- rhombohedral barium titanate, Bi$_{Ba}$: r²SCAN nearest-neighbour Bi–O distance, charge state +1 2.28 Å, off-center distance of the Bi dopant, charge state +1 0.58 Å, nearest-neighbour Bi–O distance, charge state 0 2.28 Å, off-center distance of the Bi dopant, charge state 0 0.57 Å